Calculated properties

With PET-OMAD-S+D3(BJ) (machine-learned potential), we obtain for BiSb7Te12 (R3m) (+1% biaxial strain in the (0001) plane) an average volume per atom of 30 Å³/atom.